DFT results

[rev-vdW-DF2] LuScS2Br2 in Pmm2, 2D slab, layer number N = 1: calculated bandgap energy = 2.2 eV
[DD-r2SCANH] K3AuBr2 in Immm: calculated bandgap energy = 5.2 eV
[HSE06] Mg2Pt3Pd8 in P-1: calculated bandgap energy = 0.0 eV
[HSEsol] MgI2 in P3m1: calculated bandgap energy = 4.4 eV
[HISS] CaLaSe2 in I41/amd, (001) surface, 17.8 Å film: calculated bandgap energy = 0.0 eV
[r2SCAN] LaYSbO2 in I4mm, (100)-oriented surface, film thickness 7.8 Å: calculated bandgap energy = 0.0 eV
[HSE06] Al2SiSe in I-42d, (110)-oriented surface, film thickness 10.1 Å: calculated bandgap energy = 1.1 eV
[HSE06] Ga4N3As in Cm: calculated bandgap energy = 0.0 eV
[HSEsol] Mn2SSe2 in R-3m, sheet, 1 layer: calculated bandgap energy = 0.0 eV
[DSH] Ga4B2N4AsP in Cm: calculated bandgap energy = 2.0 eV
[r2SCAN] TaAu2Cu in P4/mmm, (110)-oriented surface, film thickness 4.1 Å: calculated bandgap energy = 0.0 eV
[LDA] Mg4AgCu in I422, (100)-oriented surface, film thickness 16.2 Å: calculated bandgap energy = 0.0 eV
[r2SCAN] ordered MgHf1.5Ti0.5O5 in Cm: calculated bandgap energy = 3.7 eV
[PBEsol+D3(BJ)] alpha-cristobalite GeO2, (100)-oriented surface, film thickness 10.0 Å: calculated bandgap energy = 3.2 eV [observed: bulk GeO2 (rutile, P42/mnm): band gap 4.68 eV]
[r2SCAN+rVV10] Ru2Co in P-6m2, (11-20)-oriented surface, film thickness 4.0 Å: calculated bandgap energy = 0.0 eV
[WC] CuAg5As2S8 in C2: calculated bandgap energy = 0.4 eV